RbNaS (100) (#129), film thickness 4.7 Å by DFT-r2SCAN -> electron affinity 0.77 eV
InAlSe2 (010) (#15), film thickness 12.1 Å by DFT-r2SCAN -> electron affinity 5.17 eV
HgGa4As4S (11-20) (#160), film thickness 4.0 Å by DFT-PBEsol (remark: doubtful: the cells may differ in a second way, such as a distortion that only some of them made, so their differences needn't come from the stated change) -> electron affinity 3.86 eV
HfS2, isolated sheet by DFT-r2SCAN -> electron affinity 5.04 eV
Li2CeN2 (10-11) (#164), film thickness 8.0 Å by DFT-HSE06 -> electron affinity 1.21 eV
CuTa2O6 (100) (#2), film thickness 7.3 Å by r²SCAN+rVV10 (remark: not the ground state) -> electron affinity 5.23 eV
K2HOCl (100) (#11), film thickness 12.1 Å by DFT-PBEsol -> electron affinity 0.93 eV
CaCu2GeSe4 (I-42m), (100) surface, 15.2 Å film by DFT-PBEsol -> electron affinity 4.07 eV
Na4HgP2 (11-20) (#166), film thickness 12.4 Å by optB88-vdW -> electron affinity 3.27 eV
AuGaBrI3 (#1), isolated sheet, 2 layers thick by HSE06+D3(BJ) (remark: doubtful) -> electron affinity 4.19 eV
Cd4ZnS5 (R3m), (11-20) surface, 8.1 Å film by DFT-r2SCAN -> electron affinity 4.08 eV
MgSn3O4 (I4mm), sheet, 1 layer by HSEsol (remark: doubtful) -> electron affinity 2.20 eV
ZnGeN2 (I-42d), (110) surface, 9.6 Å film by HSEsol -> electron affinity 3.94 eV
LaScO3 (11-20) (#187), film thickness 17.8 Å by DFT (LDA) -> electron affinity 4.51 eV
Al2O3 (010) (#14), film thickness 12.0 Å by rVV10 -> electron affinity 4.15 eV; vs experiment: Al2O3 (phase not stated): electron affinity 1.92 eV
KIrSe2 (R-3m), (11-20) surface, 11.6 Å film by r²SCAN+SOC -> electron affinity 3.11 eV
AgTeI (010) (#12), film thickness 4.2 Å by DFT-r2SCAN -> electron affinity 4.99 eV
GeC (P2/m), sheet, 1 layer by HSE06+D3(BJ) -> electron affinity 4.22 eV
CuGaSTe (Cc), (010) surface, 4.0 Å film by DFT-PBEsol -> electron affinity 3.73 eV
Pt2SSe3 (#6), isolated sheet, 2 layers thick by vdW-DF2 (remark: doubtful) -> electron affinity 5.21 eV
Pb5SSe2Te2 (100) (#107), film thickness 9.3 Å by GAM -> electron affinity 3.52 eV
CsMgBi (100) (#129), film thickness 7.5 Å by DFT-HSE06 -> electron affinity 2.60 eV
Hf2RuPdBi2 (010) (#122), film thickness 4.5 Å by v2-sregTM -> electron affinity 3.89 eV
B-Ta2O5 (001), film thickness 5.4 Å by DFT-PBEsol -> electron affinity 4.89 eV; vs experiment: Ta2O5 (phase not stated): electron affinity 3.3 eV
zinc blende CdSe (110) (#216), film thickness 6.5 Å by DFT-PBEsol -> electron affinity 4.15 eV; vs experiment: CdSe (P63mc): electron affinity 4.95 eV (approximate value)
Ca2CdO3 (001) (#71), film thickness 15.0 Å by HISS -> electron affinity 1.30 eV
Sr2CuO2Br (11-20) (#166), film thickness 4.0 Å by DFT-r2SCAN -> electron affinity 1.37 eV
HgZn3Se4 (11-20) (#156), film thickness 8.1 Å by DFT-HSE06 -> electron affinity 3.85 eV
In2Al3As5 (Cm), (010) surface, 8.3 Å film by DFT-HSE06 -> electron affinity 3.85 eV
In3GaPSb3 (010) (#8), film thickness 4.4 Å by DFT-r2SCAN -> electron affinity 3.64 eV
BiSF, oxygen at the sulfur position (OS) in a sheet, x_O = 25% by HSEsol (remark: doubtful) -> electron affinity 5.10 eV
RbNaCdO2, (001) film, about 7 Å thick (on the ordered crystal's own axes), with K for the outermost Rb by HLE17 -> electron affinity 2.59 eV